Computed values

Compound  Symmetry  Case  Functional  Remark  Result
a-HfO₂ (6.7 OH/nm²)  -  reaction O-[C4H12NSi]* + HfCp2Me2 → O-Hf(C5H5)2Me* + [C4H12NSi]Me (HfCp2Me2 = bis(cyclopentadienyl)dimethylhafnium) at a full inhibitor layer of bis(dimethylamino)dimethylsilane (bound by SiMe2(NMe2)2 + H* → SiC4H12N* + C2H7N; 1.7 per nm²), less one molecule per cell,, slab cell with a surface area of 1.19 nm²  optB88-vdW//r2SCAN+rVV10  not checked against measurements; an unconfirmed saddle; one patch of a glass that a learned potential made; other bonds change too  ΔE‡ relative to the separated reactants 1.42 eV; transition-state energy relative to the adsorbed state 2.78 eV
bare Ru(0001)  -  reaction Ru(dmbd)(CO)3 → Ru(dmbd)(CO)2* + CO* (Ru(dmbd)(CO)3 = tricarbonyl(2,3-dimethylbutadiene)ruthenium) at a full inhibitor layer of 3-hexyne (bound by hexyne → C6H9* + ½ H2; 3.2 per nm²), 1.57 nm² cell, gas at 10 Pa  transition-state theory on rev-vdW-DF2//r2SCAN+rVV10  not checked against measurements; with estimated vibrations  log10 of the net rate per site in s⁻¹ at 150 °C, ignoring competing reactions -22.4; log10 of the net rate per site in s⁻¹ at 250 °C, ignoring competing reactions -18.7; log10 of the net rate per site in s⁻¹ at 350 °C, ignoring competing reactions -16.1
otherwise H-terminated Si(001)-(2×1) with rebonded SB steps  -  reaction SiH2(g) → SiH2* (addition to dangling bonds; the Si atom bridges the two sites) at two neighbouring rebonded atoms at a step's foot (bare Si and bare Si), lateral cell area of 4.73 nm²  RPBE//r2SCAN+rVV10  not checked against measurements; a structure isn't fully relaxed  overall reaction energy, from the separated reactants to the product -3.57 eV
amorphous phase of InGaZnO₄ (270 K/ps quench)  -  24 Ga atoms, sample 4, generated by quenching, no defect introduced  LAK on r2SCAN geometries  such values missed their lab check; a learned potential made the glass  absolute gallium-71 quadrupolar coupling C_Q averaged over all gallium atoms 15.3 MHz; mean absolute ⁷¹Ga quadrupolar coupling constant C_Q over the 12 sites coordinated by 4 O atoms 15.6 MHz; mean absolute ⁷¹Ga quadrupolar coupling constant C_Q over the 11 sites coordinated by 5 O atoms 14.2 MHz
alpha-quartz SiO2  P3221  Ga on Si's site next to P on Si's site, charge -1, spin 1/2, about C1 symmetry  PBEsol on HSE06 geometries  this charge is never the stable one  sum of Ga atomic spin populations 0.00 electrons; sum of O atomic spin populations 0.49 electrons; sum of P atomic spin populations 0.49 electrons; sum of Si atomic spin populations 0.02 electrons
clean (110) surface of molybdenum  -  reaction MoOF4 → MoOF3* + F* at a full inhibitor layer of butanethiol (bound by BuSH → C4H9S* + ½ H2; 5.9 per nm²), slab cell with a surface area of 1.54 nm²  optB88-vdW//r2SCAN+rVV10  not checked against measurements; the inhibitors move aside, over an unknown barrier  adsorbed-product state energy with respect to the isolated reactants -1.20 eV
dissociative electron attachment to gas-phase Ru(CO) giving Ru⁻ + CO  -  -  r2SCAN-D4//ωB97X-D3(BJ)  not checked against measurements; an atom's spin-orbit lowering may be too small  thermochemical threshold at 0 K 1.58 eV
the reaction Ir(C2H4)2Cp(g) + 5/2 H2(g) → Ir(s) + 9/2 C2H4(g)  -  -  optB88-vdW//rev-vdW-DF2  this method missed its lab check, putting depositions too far uphill  electronic energy change of the reaction, ΔE -0.33 eV; ΔG_rxn (200 °C, each gas at 1 bar) -1.30 eV; ΔG_rxn (300 °C, each gas at 1 bar) -1.55 eV; ΔG_rxn (400 °C, each gas at 1 bar) -1.79 eV
cubic C  Fd-3m  magnesium substitutional, charge -1, spin 1/2, about C3v symmetry, nucleus: C with 4 C at 1.52 to 1.54 Å, 3.68 Å from the atom with the most spin, mean of 3 alike  r2SCAN on HSE06 geometries  -  net unpaired spin inside the atomic Voronoi polyhedron 0.010 electrons
clean m-ZrO₂(-111)  -  Cl atom (in Cl2Hf; bonded to Hf, and to Zr of the surface) of the adsorbed product of the step HfCl3* → HfCl2* + Cl* (earlier: HfCl4 dissociates at its bond to Cl), at a coverage of 0.75/nm²  r2SCAN on r2SCAN+rVV10 geometries  the product may have lower forms  Cl Bader charge (ground state) -0.70 e; Cl Bader charge (core-hole state, incl. hole charge) 0.03 e; change in adsorbate Bader electron population from the ground state to the core-hole state (overestimates electron transfer) 0.23
a single Ni adatom on bare TiN(111), ending in Ti  -  -  r2SCAN+rVV10  this method missed its lab check on barriers; the program warned about an electronic state; the slab's magnetism may be an artefact  ΔE_hop, easy direction 0.138 eV
hydrogen impurity at the CSL Σ5 (210)[001] symmetric tilt boundary in fcc rhodium  -  1 solute atom per 0.81 nm²  r2SCAN  not checked against measurements; the host has moments that may be an artifact  solute segregation energy at the fracture surface, lowest-energy site of both surfaces, relative to an interstitial site in bulk Rh (negative means attraction to the surface) -0.89 eV
β-Ga₂O₃ twin boundary with twin plane (-203)  -  -  r2SCAN  not checked against measurements; may depend on the cell's size  W_sep (work of separation) 1.74 J/m2
cubic Cu  Fm-3m  Ta-H pair (Ta on Cu's site and interstitial H), 108-site supercell, pair separation 1.91 Å, 3 common host neighbors, H coordinated by 3 Cu  r2SCAN  not checked against measurements  binding energy E_b (positive values indicate an attractive interaction) -0.059 eV